[HSE06+D3] C5H8Te3 in C2/c: computed band gap = 1.62 eV
[DFT (r2SCAN)] Al7AsSb6 in I-4m2, no. 119: hole mass (harmonic mean over directions) = 0.220 m_e
[rSCAN] Nb3CuFe2 in P4/mmm: net magnetic moment = 0.45 μB/atom
[MACE-MPA-0 (machine-learned potential)] GdGe2In4Ni in R-3m, no. 166: volume = 23.0 Å³/atom
[rVV10] XeF2 in I4/mmm: mean electron effective mass = 1.15 m_e
[DFT (PBEsol)] CsI2KO6 in Pm, no. 6: median energy of the optical transitions = 6.800 eV
[DFT (r2SCAN)] VNbFe4 in F-43m, on the lattice of VReFe4 (remark: doubtful: the cells may be in different spin or electronic states, so their differences needn't come from the stated change): elastic constant C44 = 120.4 GPa, largest spin moment on one atom = 2.288 μB
[DFT (r2SCAN)] CHf4N in I-4m2, no. 119, lattice parameters set to Ti4CN values: mean distance to the nearest neighbour = 2.094 Å, mean distance from the Hf site to its 3 nearest neighbours = 2.114 Å